Simulation summary

r²SCAN predicts that AlCdNaS4Zn (space group I-4) has an ε_misfit on InP(001) (best match with symmetry retained) of 0.1 %, a smallest commensurate supercell area on InP(001) with strain ≤ 2% of 35 Å², a misfit strain for the best simple symmetry-preserving match to InP(001) of 0.1 % and a misfit strain for the best simple lattice match to InP(001) of 0.1 %.
HSE06 + SOC predicts that In0.125Ga0.875As0.8125P0.1875/Al0.5Ga0.5As on GaAs(001) has a conduction band lineup (Al0.5Ga0.5As measured from In0.125Ga0.875As0.8125P0.1875) of 0.411 eV, a valence band lineup (In0.125Ga0.875As0.8125P0.1875 measured from Al0.5Ga0.5As) of 0.243 eV, a calculated energy gap of In0.125Ga0.875As0.8125P0.1875 of 1.30 eV and a calculated energy gap of Al0.5Ga0.5As of 1.96 eV.
r²SCAN predicts that InTi3 (space group Pm-3m) has a cell volume per atom of 18.7 Å3/atom.
a learned potential, on a structure that it relaxed and DFT didn't predicts that Hf9HgSn2 (space group P4/mmm) (partner: Cu(111), face: (0 0 1)) has a Wad on Cu(111) (MLIP energies and geometry, not DFT-relaxed) of 3.68 J m⁻² and a Wad/W_coh with Cu(111) (MLIP energies and geometry, not DFT-relaxed) of 1.03.
r2SCAN+rVV10 predicts that Pnma NaMgF3(001) on P3221 SiO2(10-10) has a shortest film–substrate distance of 1.63 Å.
HSE06 + SOC predicts that a ZnCdSe (Zn content 6.25%)/Hg0.1875Cd0.3125Mg0.5Se heterostructure, strained to Zn0.375Cd0.625Se (001) has a conduction band lineup (Hg0.1875Cd0.3125Mg0.5Se measured from Zn0.0625Cd0.9375Se) of 0.261 eV, a valence band lineup (Zn0.0625Cd0.9375Se measured from Hg0.1875Cd0.3125Mg0.5Se) of 0.270 eV, a calculated energy gap of Zn0.0625Cd0.9375Se of 1.38 eV and a calculated energy gap of Hg0.1875Cd0.3125Mg0.5Se of 1.91 eV.
r2SCAN+rVV10 with HSE06 band edges gives Pm-3m BaZrO3(110) on P-4m2 InGaAs2(100) [zincblende (110)] a valence band lineup (BaZrO3 measured from InGaAs2) of -3.36 eV and a conduction band lineup (BaZrO3 measured from InGaAs2) of 0.760 eV.
r2SCAN+rVV10 with HSE06 band edges gives cubic PbSe(100) on top of rhombohedral Bi2GeTe4(0001), coincidence cell 2 a valence band lineup (PbSe measured from Bi2GeTe4) of 0.501 eV and a conduction band lineup (PbSe measured from Bi2GeTe4) of 0.469 eV.
r2SCAN+rVV10 gives the hexagonal Sm(0001)/cubic CaSe(100) interface a shortest film–substrate distance of 2.95 Å and an interfacial dipole of 1.00 eV.
r2SCAN+rVV10 with HSE06 band edges predicts that tetragonal LaOF(101) on top of rhombohedral InSe(0001) has a valence band lineup (LaOF measured from InSe) of -0.965 eV and a conduction band lineup (LaOF measured from InSe) of 4.31 eV.
r2SCAN+rVV10 gives the hexagonal Ru(0001)/tetragonal SnO2(100) interface, coincidence cell 2 a shortest film–substrate distance of 1.96 Å and an interfacial dipole of -0.931 eV.
r2SCAN+rVV10 gives P63/mmc Ti3Al(0001) on F-43m BAs(111)B, fit 2 a shortest film–substrate distance of 2.05 Å and an interfacial dipole of -0.417 eV.